Simulation summary

formula	space group	functional	result
Cs2ZrI4Br2	C2/m	r2SCAN+rVV10	electron mass (along b) 0.74 m_e; electron mass (at 26° from [10−1]) 11 m_e; electron mass (at 11° from [101]) 32 m_e
BaPt2In9	P6/mmm	DFT (r2SCAN)	resistivity times mean free path along worst axis 25.9 ×10⁻¹⁶ Ω m²
C14H9ClN2	P21	hybrid DFT (HSE06)	computed band gap 3.27 eV
Zn3FeCr8Se16	R3m	DFT (r2SCAN)	volume 20.9 Å³/atom
RhPtCu6	P4/mmm	DFT (r2SCAN)	bulk modulus 189 GPa
RbCeScSe5	Cmcm	hybrid DFT (HSE06)	computed band gap 1.33 eV
NaBiSeS	R3m	r2SCAN+rVV10	energy above hull 3 meV/atom; cohesive energy 3.24 eV/atom; density 5.72 g/cm³; formation energy with spin-orbit coupling -0.791 eV/atom
Ni5GaBi	P4/mmm	DFT (r2SCAN)	nearest neighbours (Ni–Ga) 2.47 Å; nearest neighbours (Ni–Ni) 2.47 Å; nearest neighbours (Ni–Bi) 2.64 Å
Li3AuSe2	Ibam	DFT (r2SCAN)	field gradient Vzz (Se) 21.9 ×10²¹ V/m²; field gradient's asymmetry (Se) 0.01
Li4CuWO6	C2	DFT (r2SCAN)	electron effective mass 12.00 m_e
Ca2ZnMnO5	Cmc21	hybrid DFT (HSE06)	sizes of the largest moments within atomic spheres (Mn) 2.70 μB
Ca2Ag5Zn12	R-3m	DFT (r2SCAN)	volume 17.0 Å³/atom
Zr2TiNi3PdAs4	Pm	DFT (r2SCAN)	resistivity times mean free path along worst axis 143 ×10⁻¹⁶ Ω m²
Ti6Fe5Ga	Immm	DFT (r2SCAN)	formation energy -0.26 eV/atom
LaYSb2	R-3m	hybrid DFT (HSE06)	computed band gap 0.00 eV
ordered Sr0.5Ca0.5Ga0.5Al0.5	Amm2	DFT (r2SCAN)	mean Bader charge (Sr) 1.30 e; mean Bader charge (Ca) 1.33 e; mean Bader charge (Ga) -2.03 e; mean Bader charge (Al) -0.60 e
RhCu5	Cmmm	DFT (r2SCAN)	mean Bader basin volume (Rh) 15.5 Å³; mean Bader basin volume (Cu) 11.2 Å³
ordered YRh2Sn0.5Ge1.5	P-4m2	DFT (r2SCAN)	mean Bader charge (Y) 1.81 e; mean Bader charge (Rh) -0.97 e; mean Bader charge (Sn) 0.39 e; mean Bader charge (Ge) -0.04 e
C3H7N4Cl	C2/c	r2SCAN+rVV10	electrons per atom (filled shells, Cl 3p) 5.7; band centre from the valence band top (filled shells, Cl 3p) -0.61 eV
Ba4Sn3O10	I4/mmm	hybrid DFT (HSE06)	computed least direct gap 3.42 eV; computed band gap with spin-orbit coupling 3.13 eV; computed least direct gap with spin-orbit coupling 3.36 eV
C7H8CuIN2O	P-1	DFT (r2SCAN)	r2SCAN gap without the coupling 1.70 eV
Ca2Pt3Ge2	C2/m	DFT (r2SCAN)	reflectance (450 nm) 43 %; reflectance (550 nm) 44 %; reflectance (633 nm) 52 %; reflectance (650 nm) 53 %
AgAu14Ga	Amm2	DFT (r2SCAN)	states at the Fermi level per eV per atom of its element (Ag 4d) 0.053; states at the Fermi level per eV per atom of its element (Au 5d) 0.10; states at the Fermi level per eV per atom of its element (Ga 4s) 0.12; states at the Fermi level per eV per atom of its element (Ga 4p) 0.51
NaCa2SbBr8	P2/m	r2SCAN+rVV10	volume 31.7 Å³/atom